1. alpha-cristobalite SiO₂ (101) surface carrying 4.9 × 10¹⁴ single silanols/cm², band of the antisymmetric Si-O stretch of O bonded to Ru and two Si (one mode per cell) at the reacting site after the step O-Ru(C5H5)* + H2O → O-Ru(OH)* + CpH (earlier: RuCp2 binds at O-H and loses Cp as CpH), in-plane cell area of 1.6 nm²: rev-vdW-DF2 (remark: not checked against measurements; the product may have lower forms) absolute IR intensity A per cell (E-field perpendicular to the surface) 1.2 km/mol
2. reaction MoCp2Cl2(g) + 10/9 O3(g) → Mo(s) + 4/3 CpH(g) + 10/3 CO(g) + 2 HCl(g): CCSD(T) with measured sublimation enthalpies reaction enthalpy at 298 K -5.76 eV
3. three-step CpRh(η4-C4H6)/O₂/H₂ thermal ALD process for Rh on Rh(100), doses: 10 Pa for 2 s then 100 Pa for 10 s then 100 Pa for 10 s, with 5 s purges: a mean-field microkinetic model on optB88-vdW//rev-vdW-DF2 (worse than guessing on published processes) (remark: this model missed its lab check; the precursor already loosens a ligand as it lands; the model has no sink for the precursor's carbon, so any that stays limits growth; saturation is unsure, as dense layers rebuild the surface; no growth of Rh, with solid C favoured; that may be false, as this functional puts deposition too far uphill; a gap in growth may be false, as a full layer can jam in the model) net Rh atom uptake per ALD cycle at 100 °C 0.016 atoms/nm²
4. reaction Ir(C2H4)2(acac)* → Ir(C2H4)(acac)* + C2H4* on Ir(111) precovered with 15.5 Zn per nm², 1.61 nm² cell, acac: acetylacetonate: rev-vdW-DF2 (remark: this method missed its lab check on clean surfaces' barriers; it binds differently on the clean surface; the clean surface's value is doubtful) transition-state destabilization relative to the clean surface, both energies referenced to the gas (positive = less stable) 2.11 eV
5. CH3N(CH2)CH2CH2N adsorbed on Co/Si-terminated CoSi2(110): RPBE//rev-vdW-DF2 (remark: the same calculation in rev-vdW-DF2 missed its lab check) formation energy relative to CH₄(g), NH₃(g) and H₂(g) 5.05 eV
6. cubic cobalt monosilicide (space group P2₁3, #198), self-supporting film (orientation (100), thickness 1.75 nm), 32-atomic-layer slab, both sides Co/Si-terminated and cleaved 0.87 Å above the next Co/Si plane, top side covered by an ordered H overlayer (5.2 atoms nm⁻²), at 300 K, current parallel to the more conductive in-plane <100> axis: PBEsol on rescaled r2SCAN geometries (remark: not checked against measurements; functionals differ widely on its moments) G_ball/W (ΔE_F = -0.2 eV) 5.96 G₀/nm, G_ball/W (ΔE_F = -0.1 eV) 4.61 G₀/nm, G_ball/W (ΔE_F = +0.1 eV) 4.44 G₀/nm, G_ball/W (ΔE_F = +0.2 eV) 4.71 G₀/nm
7. amorphous In-Ga oxide (In:Ga = 1:1), O atom (neighbours Ga at 1.85 Å (which has 5 O), Ga at 2.02 Å (5 O), In at 2.19 Å (6 O), In at 2.31 Å (6 O)), defect-free, quenched sample 8, 1 eV broadening, energy scale calibrated to ZnO's measured peak: r2SCAN with a full core hole (remark: such values missed their lab check; a learned potential made the glass) rising-edge energy at 0.25 Mb in the O K-edge absorption spectrum 532.77 eV, intensity-weighted mean energy of the O K-edge absorption (528–548 eV) 538.57 eV, energy of the sole O K-edge XANES peak 534.4 eV
8. bixbyite indium sesquioxide (space group Ia3̄, #206), complex formed by an interstitial H atom and a substitutional Mo impurity at the In site, In site with 6 O ligands, mean bond length 2.19 Å, net spin moment 1 μB when the charge is +3 and 2 μB when it is +2: DD-r2SCAN (remark: a lower electronic state was found; the pair isn't bound at some charges; such values missed their lab check) vertical photoluminescence energy for electron capture at charge +3 0.07 eV, E_opt (vertical), electron photoionization to the conduction band from charge +2 2.31 eV
9. gas-phase dissociative ionization e⁻ + GeH3(OSiMe3) → GeH3 + OSiMe3⁺ (rearranged) + 2 e⁻: CCSD(T)//ωB97X-D3(BJ) (remark: not checked against measurements) thermochemical threshold E_th(0 K) 10.54 eV
10. reaction Si(OH)₃-Si(SiH₃)₃ + F⁻ (Si-Si cleavage, aqueous, Si cluster model), explicit solvation by 3 further H2O, 1 mol dm⁻³ etchant, by an associative mechanism: ωB97M-V/SMD//B3LYP-D4 (remark: this method missed its lab check; the vibrations don't confirm a saddle) TS2 electronic energy referenced to the free reactants (Si-Si bond-breaking step) -50.0 kJ/mol
11. V_Ga near the Al₂SiO₅/GaN(0001) interface, 0.8 Å into GaN from interface 1, Ga-face GaN (0001) / Al₂SiO₅, mixed 3 N, 1 O coordination: TASK (remark: one site in one model; the defect moves or rebonds away from this site; includes a wider rearrangement of the stack; not converged with the cell's size; a broken-symmetry spin state; the same calculation in HSE06 missed its lab check) effective Hubbard correlation energy U of the defect at charge +1 -0.70 eV
12. Si₃H₈* → SiH₃SiH₂* + SiH₃* on I-precovered, Si-terminated Mo₃Si(110) (5.9 I/nm²), in-plane cell area 1.35 nm²: r2SCAN+rVV10//rev-vdW-DF2 (remark: the same calculation in rev-vdW-DF2 missed its lab check on clean surfaces' barriers; an adsorbed state may be short-lived; the layer rearranges into a higher form than its reference, and a lower one may exist; no saddle, and the path may rise further) energy of the highest point on the proposed reaction path with respect to the isolated adsorbed products 1.23 eV